First-principles data

Ba3Zn2In2Sn4 [P-3m1, no. 164]; r²SCAN; states at the Fermi level per eV per atom of its element (Ba 5d): 0.13; states at the Fermi level per eV per atom of its element (Zn 3d): 0.001; states at the Fermi level per eV per atom of its element (In 5s): 0.050; states at the Fermi level per eV per atom of its element (In 5p): 0.042; states at the Fermi level per eV per atom of its element (Sn 5s): 0.005; states at the Fermi level per eV per atom of its element (Sn 5p): 0.084